{"formula": "KNaGe2As2", "case": "(11-20) film, about 8 Å thick", "xc": "r²SCAN", "calculated band-gap energy [eV]": 0.58}
{"formula": "Cu8Sb", "case": "(110) slab, t ≈ 11 Å, outermost Cu atoms replaced with Ag", "xc": "HISS", "calculated band-gap energy [eV]": 0.00}
{"formula": "ordered Mg0.3Zn0.1Cd0.6S0.2Te0.8", "sg": "P1", "xc": "vdW-DF2", "calculated band-gap energy [eV]": 0.68}
{"formula": "MoSn5(100)", "sg": "I4/mcm", "case": "film 10.7 angstroms in thickness", "xc": "HSEsol", "calculated band-gap energy [eV]": 0.00}